Computed values

According to r2SCAN, Zr<sub>3</sub>Au<sub>2</sub>Ga<sub>4</sub> (C2/m, no. 12) has an electrons per atom (filled shells, Zr 4d) of 3.1, a band centre from the Fermi level (filled shells, Zr 4d) of -2.17 eV, an electrons per atom (filled shells, Au 5d) of 9.5, a band centre from the Fermi level (filled shells, Au 5d) of -5.51 eV, an electrons per atom (filled shells, Ga 4s) of 1.1 and a band centre from the Fermi level (filled shells, Ga 4s) of -7.31 eV.
At the r²SCAN+U level, KBaVF<sub>6</sub> (P3m1, no. 156) shows an electrons per atom (filled shells, F 2p) of 5.7 and a band centre from the valence band top (filled shells, F 2p) of -4.56 eV.
At the r2SCAN level, PaRuP (P-6m2, no. 187) shows an electrons per atom (filled shells, P 3p) of 3.3 and a band centre from the Fermi level (filled shells, P 3p) of -3.92 eV.
According to r2SCAN, Tm3Cu4Ge4 (Immm) has an electrons per atom (filled shells, Ge 4p) of 3.3 and a band centre from the Fermi level (filled shells, Ge 4p) of -3.13 eV.